According to r2SCAN, a two-dimensional crystal of AgGaSSe (at the lattice parameters of InGaSSe) has a density of states within about 0.2 eV of the Fermi energy of 0.575 states/eV per atom.
According to LDA, AuPd₃In₄ in P3m1 has a density of states within about 0.2 eV of the Fermi energy of 0.369 states/eV per atom.
At the PBE+D3(BJ) level, Au₂In₃Sn in R3m shows a density of states within about 0.2 eV of the Fermi energy of 0.357 states/eV per atom.
At the r2SCAN level, W₂CSi in R3̄m shows a density of states within about 0.2 eV of the Fermi energy of 0.513 states/eV per atom and a mean Fermi velocity ⟨v_F⟩ of 5.267 10⁵ m/s.